Computed values

compound & space group & system & theory & remark & result \\
\hline
ZnNi$_4$O$_8$ (zinc nickel oxide) & R$\bar{3}$m & - & r2SCAN+U & - & bulk modulus 126 GPa \\
elpasolite Rb$_2$NaGaF$_6$ & - & - & DFT-r2SCAN & - & calculated band gap 7.27 eV \\
beta-bismuth ferrite & Pnma & (110) facet & r2SCAN+U & - & surface energy 0.88 J/m² \\
L10 TiGa & P4/mmm & - & the RPA on formation and cohesion (on r2SCAN's orbitals) & from hcp Ti & formation energy by the RPA -0.50 eV per atom \\
ordered Mg$_{0.75}$Hg$_{0.25}$Te & P$\bar{4}$3m & - & r2SCAN+rVV10 & - & density 4.83 g/cm³; energy above competing phases 10 meV/atom; cohesive energy 2.83 eV/atom \\
barium dititanate & Pnma & - & r2SCAN+U & - & bulk modulus 111 GPa \\
Sr$_3$Ta$_2$O$_8$ (strontium tantalum oxide) & R$\bar{3}$m & - & DFT-HSE06 & - & net magnetic moment 0.00 μB per atom \\
BiTiRuO$_6$ (bismuth titanium ruthenium oxide) & P312 & - & DFT-r2SCAN & - & largest atomic moment 1.54 μB; magnetisation 0.00 T; lead of parallel spins over the best other order -32 meV per magnetic atom \\
BaTcO$_3$ (barium technetium oxide) & Pm$\bar{3}$m & (310) facet & DFT-r2SCAN & - & surface energy 1.51 J/m² \\
Ir$_3$Si$_2$ (iridium silicide) & P$\bar{3}$m1 & - & linear response in r2SCAN & - & electron-phonon coupling λ in r2SCAN 0.17 \\
Dy2Tm3Ge4 & P21/c & - & DFT-HSE06 & 4f levels left out & calculated band gap 0.00 eV \\
Fe$_3$GaSi$_2$ (iron gallium silicide) & P2$_1$2$_1$2$_1$ & - & r2SCAN+rVV10 & - & formation energy -0.18 eV per atom \\
ordered ZnTe$_{0.875}$S$_{0.125}$ & P$\bar{4}$2m & - & r2SCAN+rVV10 & - & net magnetic moment 0.00 μB per atom \\
Ba4 Mg1 N6 Si2 & Fddd & - & r2SCAN+rVV10 & - & calculated band gap 1.90 eV \\
MgHf2N3 & Pnma & (102) surface & DFT-r2SCAN & - & work function 2.15 eV \\
Ga2 Ge1 O5 & Pnnm & - & DFT-HSE06 & - & calculated band gap 4.51 eV \\